Calculated properties

* FrK$_2$F$_3$ (P$\bar{3}$m1, #164), -1.2% uniaxial strain along [0001]: DFT-r2SCAN (remark: without LO-TO splitting) top zone-centre optical mode 270 cm^-1
* Sc$_4$Sb$_3$Se (Pmm2, #25): SevenNet-l3i5 (machine-learned potential) (remark: without LO-TO splitting) top zone-centre optical mode 264 cm^-1
* Cu$_2$IrAg (P4/mmm, #123): HSE03 (remark: without LO-TO splitting) top zone-centre optical mode 235 cm^-1
* Mg$_2$CdO$_3$ (P$\bar{3}$m1, #164): DFT-PBEsol (remark: without LO-TO splitting) top zone-centre optical mode 579 cm^-1